Task: estimate the PBEsol on HSE06 geometries result for the Be–vacancy complex (Be_Ga–V_Ga) in alpha-gallium mononitride (charge -2, spin 1, about C1 symmetry, nucleus: Ga with 4 N at 1.93 to 1.97 Å, 1.93 Å from the atom with the most spin).
Answer: nuclear quadrupole coupling constant (NQCC) of gallium-69 -12.7 MHz and local spin population from Voronoi analysis 0.001 electrons

Q: What does DFT-HSE06 give for a Hg-for-Ga substitution in beta-gallium sesquioxide (C2/m, No. 12) (charge +1, spin 1, on the Ga site with 6 O at a mean 2.00 Å, about Cs symmetry, nucleus: Ga with 6 O at 1.92 to 2.08 Å, 3.14 Å from the atom with the most spin, mean of 2 alike)?
A: The nuclear quadrupole coupling constant (NQCC) of gallium-69 is 5.65 MHz, the asymmetry parameter η is 0.13, the local spin population from Voronoi analysis is -0.004 electrons, the s-orbital spin population in the atom's PAW sphere is -0.003 electrons, the p-orbital spin population in the atom's PAW sphere is -0.003 electrons and the d-projected spin magnetization within the atom's PAW sphere is 0.001 electrons.